Computed values

formula & space group & theory & density of states within about 0.2 eV of the Fermi level [states/eV per atom] \\
\hline
Zr$_{2}$V$_{2}$C$_{3}$ & C2/m, #12 & DFT (LDA) & 0.420 \\